Computed values

Formula, System, Theory, Remark, U_eff [eV]
N occupying the oxygen site in a-InGaZnO4, "where the host O atom was bonded to Zn at 2.16 Å and to In at 2.06, 2.21 and 2.24 Å", DD-PBE0, "a learned potential made the glass; not checked against measurements, and a related check on crystals missed; a single hole may be bound too weakly; one site in one model; includes a lasting rearrangement of the glass", 0.57